When the reaction Ru(PhEt)(chd)* + O* → Ru(chd)* + cyclo[C(CH2CH3)(O)CHCHCHCHCH]* on Ru(0001) (PhEt: ethylbenzene, chd: 1,3-cyclohexadiene) is calculated with harmonic transition-state theory on rev-vdW-DF2 (remark: this method missed its lab check on barriers; the path may rise further; only an estimate, as no saddle converged), the log10(k$_{f}$/s⁻¹) at 200 °C, per site at unit coverages is -9.2, the log10(k$_{f}$/s⁻¹) at 300 °C, per site at unit coverages is -5.2, the log10(k$_{f}$/s⁻¹) at 400 °C, per site at unit coverages is -2.4 and the log10(k$_{rev}$/s⁻¹) at 300 °C, per site at unit coverages is -14.2.

When the reaction Al(EtCp)* → Al* + (EtCp)* on Al-terminated RuAl(100) is calculated with RPBE//rev-vdW-DF2 (remark: this method puts whole depositions too far uphill), the energy change of the surface reaction, each species adsorbed on its own is -0.23 eV.

We ran HISS on V$_{\mathrm{Si}}$ in alpha-quartz SiO$_{2}$ (P3$_{2}$21) (spin-polarized, total moment 1 μB at charge state -1 and 0 μB at charge state -2, not the lowest-energy structure but a metastable one at charge state -2) (remark: one charge is never the lowest (negative U)) and found that its ΔQ in the one-dimensional configuration coordinate diagram (-1/-2) is 5.13 amu^½ Å and its ΔR$_{max}$ between charge states -1 and -2 is 0.68 Å.

When the third transition state for Ga–As bond cleavage in Ga(OH)$_{2}$(H$_{2}$O)-AsH$_{2}$ (GaAs cluster model) by H$_{3}$PO$_{4}$ in water (3 further explicit waters, etchant at 1 mol/L, a path on which the metal first binds the new group; at this point: Ga-As breaks) is calculated with ωB97M-V/SMD//B3LYP-D4, the Wiberg bond order between the central Ga and the leaving As is 0.32, the partial charge on the central Ga from IAO population analysis is 1.26 e and the IAO charge on the leaving As is 0.24 e.

We ran rev-vdW-DF2 on the reaction PhEt* → cyclo[C(CHCH3)CHCHCHCHCH]* + H* on Mo(321) (PhEt: ethylbenzene) and found that its d$_{TS}$(C-H), breaking bond is 1.44 Å, its imaginary frequency of the transition state (magnitude, rigid slab) is 848 cm^-1, its net adsorbate charge at the transition state from Bader analysis is -1.09 e and its E$_{ZPE}$(TS) − E$_{ZPE}$(IS) is -0.11 eV.

When CH$_{3}$CH$_{2}$CH$_{2}$CH$_{3}$ adsorbed on the Si-terminated (10-11) surface of hexagonal MoSi$_{2}$ is calculated with r²SCAN+rVV10//rev-vdW-DF2 (remark: the same calculation in rev-vdW-DF2 missed its lab check on binding energies), the harmonic-oscillator adsorption free energy at 10 Pa, 200 °C is 0.70 eV, the harmonic-oscillator adsorption free energy at 10 Pa, 300 °C is 0.92 eV and the harmonic-oscillator adsorption free energy at 10 Pa, 400 °C is 1.13 eV.

When F diffusion along the Σ3(111)[1-10] symmetric tilt GB in bcc W is calculated with DFT (PBEsol) (remark: the same calculation in r2SCAN missed its lab check), the excess energy of F on a substitutional site over the most favorable F configuration there is 0.65 eV and the ΔE(F_i) relative to the most stable F state there is 0.00 eV.

We ran ωB97X-D3(BJ) on gaseous Sn(allyl)Me3 (name: (allyl)trimethyltin) and found that its E$_{ZPE}$ is 4.867 eV.

When Er-doped wurtzite GaN with Er on 33.3% of cation sites (fully relaxed, single Ga$_{32}$Er$_{16}$N$_{48}$ SQS) is calculated with r²SCAN+rVV10 (remark: not checked against measurements), the cell parameter a is 3.383 Å and the lattice parameter c is 5.287 Å.

We ran DD-PBE0 on amorphous In-Zn-O (In:Zn = 1:5) containing one interstitial O$_{2}$ molecule (at a site beside a void where it rests at charge 0 as a triplet O2 molecule, with O bonded to Zn at 2.27 Å, and O bonded to Zn at 2.34 Å, Zn at 2.50 Å) (remark: a learned potential made the glass; not checked against measurements, and a related check on crystals missed; one site in one model) and found that its charge-state transition level (0/2-) under the CBM is 1.08 eV, its charge-state transition level (0/-) under the CBM is 1.60 eV and its charge-state transition level (-/2-) under the CBM is 0.56 eV.

We ran DFT-LDA on Lu-doped wurtzite GaN with Lu on 8.33% of cation sites ((0001) growth plane, -2% biaxial strain, disorder represented by a single quasi-random Ga$_{44}$Lu$_{4}$N$_{48}$ supercell) (remark: not checked against measurements) and found that its ε$_{11}$^S (static, ⊥ c) is 9.59 and its static k value along c at fixed strain is 10.86.

When Ge–Si oxidation by HO$_{2}$⁻(aq) in SiGe modeled as the Ge(SiH$_{3}$)(OH)$_{2}$-SiH$_{3}$ cluster (stepwise oxidation mechanism, 6 additional explicit waters, etchant concentration 1 mol/L) is calculated with PBE0-D3(BJ)/SMD//B3LYP-D4 (remark: this method missed its lab check; the change with temperature is unreliable; ωB97M-V's barriers for Ge and SiGe are far above those from measured etch rates), the log10 of the Eyring rate constant per bond (s⁻¹) at 80 °C and 1 M etchant is 8.2.

When an O atom (in OH; bonded to H, and to Si of the surface) of reacted H2O2 (split into O (on Si), OH (on Si) and H2O (with OH from the slab, with no bond to the surface)) on Si0.5Ge0.5(100), with OH on each dimer's Si and H on its Ge, on alternate sides of the row (coverage 0.82 per nm²) is calculated with PBEsol ΔSCF on r²SCAN+rVV10 geometries (remark: not checked against measurements; one random arrangement of the alloy; other products may be lower), the O 1s BE shift (ref. O bound to H and O in H$_{2}$O$_{2}$ gas) is -4.38 eV.

When antipolar ZrO$_{2}$, orthorhombic, SG 61 (Pbca) (epitaxially strained to the (001) plane of the polar phase at -2% biaxial strain, in its own lowest-energy orientation) is calculated with r²SCAN+rVV10, the average effective coordination number of Zr is 6.8, the mean bond length of zirconium atoms is 2.150 Å, the average effective coordination number of O is 3.4 and the mean bond length of oxygen atoms is 2.148 Å.

When the H + Pb system (two neutral atoms in free space) (lowest electronic state found, classical scattering, repulsive part of the potential, vs. center-of-mass energy) is calculated with scalar-relativistic LDA (remark: not checked against measurements), the transport cross section at 100 eV is 1.29 Å², the transport cross section at 300 eV is 0.634 Å², the transport cross section at 1000 eV is 0.246 Å² and the transport cross section at 3000 eV is 0.0897 Å².

We ran HSE06 on r²SCAN geometries on an O atom (bonded to 3 In and 1 Zn; 2.57 Å from the defect) at interstitial H (charge -1; as H on metal; nearest metals In at 1.9 Å, In at 1.9 Å, In at 2.1 Å, In at 3.0 Å and In at 3.2 Å) in amorphous In-Zn oxide (In:Zn = 5:1) (remark: such values missed their lab check; a learned potential made the glass; usually not the lowest form at this charge) and found that its ¹⁷O quadrupolar coupling constant C_Q is -1.88 MHz.

We ran ωB97M-V//r²SCAN+rVV10 on atomic H adsorbed on fluorinated hexagonal La2O3(0001), with 15.0 F per nm² (adsorbate loading of 0.83 per nm²) (remark: not checked against measurements; one of several forms of this termination; the surface is metastable, as it has a lower form) and found that its energy of adsorption, negative when adsorption is favorable is -0.27 eV and its adsorption energy E$_{ads}$, with ½ E(H$_{2}$) as the adsorbate reference is 2.08 eV.

When bis(ethylbenzene)molybdenum adsorbed on a full inhibitor layer of acetic acid (bound by AcOH + NH2* → C2H3O2* + NH3; 4.3 per nm²) on a-Si$_{3}$N$_{4}$ surface bearing 4.3 NH$_{2}$ groups and 4.3 NH groups per nm² (in-plane cell area 1.16 nm², pressure of the gas 10 Pa) is calculated with transition-state theory on r²SCAN+rVV10 (remark: not checked against measurements; crowded by its periodic images; one patch of a glass that a learned potential made; the slab has a lower form; with estimated vibrations), the log₁₀ of the equilibrium fractional surface coverage of the undissociated molecule at 250 °C, reactions excluded is -6.1.

When C on P's site in zinc-blende GaP (F-43m) is calculated with HSE06 + a hydrogenic model with r²SCAN's band mass (remark: not checked against measurements), the charge-state transition level (0/-) referenced to the VBM is 0.06 eV and the charge-state transition level (0/-) under the CBM is 2.20 eV. In the lab, GaP (F-43m) shows a defect level above the valence band of 54 meV, or 0.054 eV (for C, acceptor, P site).

We ran LAK ΔSCF on r²SCAN geometries on an O atom (bonded to 3 Al at 1.75 to 1.97 Å; 5.5 Å into the amorphous Al2O3 from the electrode's outer plane) in a stack of amorphous Al2O3 between TiN(001) electrodes with 5.2 more O per nm² (remark: atoms' shifts narrowly missed their lab check; one small model of the interface; the stack has a lower, rebuilt form; the oxide's binding energies are probably too high) and found that its O 1s BE (vs. E$_{F}$, calibrated to one measured line) is 531.59 eV.

We ran rev-vdW-DF2 on r²SCAN+rVV10 geometries on the reaction B-N + NH3 → B-NH2 + H-N of one molecule with one B-N bond in amorphous SiBCN (hydrogen content 8 at.%, cell composition Si$_{28}$B$_{24}$N$_{54}$C$_{8}$H$_{10}$) (selected typical bond: 1.45 Å, target B coordination: 2 N and 1 C, leaving N coordination: 1 B and 2 Si, angles to the bond at that N: 104°, 116°) (remark: barely checked against measurements; the glass is a bond-switching model; this glass's gap and easiest reactions may be those of defects; probably about 0.2 eV too low, to judge by coupled cluster on molecules; the attacked bond doesn't fully break) and found that its TS energy (relative to the isolated molecule and bare glass) is 2.06 eV.

We ran r²SCAN+rVV10 on the reaction O-H* + Mo(C6H6)2 → O-Mo(C6H6)(C6H6·H)* on native copper oxide modeled as Cu$_{2}$O(100) with 5.6 bridging OH nm⁻² (1.43 nm² supercell) (remark: not checked against measurements; a structure isn't fully relaxed) and found that its energy of the adsorbed products relative to the separated reactants is -0.23 eV.

We ran harmonic transition-state theory on rev-vdW-DF2 on the splitting of adsorbed O$_{2}$ into 2 adsorbed oxygen atoms on the iridium (111) surface carrying 2.9 PF$_{3}$ species per square nanometer (surface cell area 1.03 nm²) (remark: this method missed its lab check on clean surfaces' barriers; any barrier to entering the layer is left out) and found that its decadic logarithm of the reactive sticking coefficient at 300 °C in the absence of blocking by the layer is 0.0.

We ran TASK on a stack of SiO2 on Si(001) (model 3) (interface no. 2) (remark: one small model of the interface; the same calculation in HSE06 missed its lab check) and found that its valence band offset, E$_{VBM}$(Si) − E$_{VBM}$(a-SiO$_{2}$) is 3.91 eV and its conduction band offset (CBO) of amorphous SiO$_{2}$ relative to Si, positive if the amorphous SiO$_{2}$ CBM is higher is 3.59 eV.